Computed values

Mo2P (dimolybdenum phosphide) in I41/amd by PBE → average volume per atom 15.6 Å^3/atom
trigonal tellurium in P3121 by r²SCAN → lowest zone-center optical phonon frequency (negative if imaginary) 82.21 cm^-1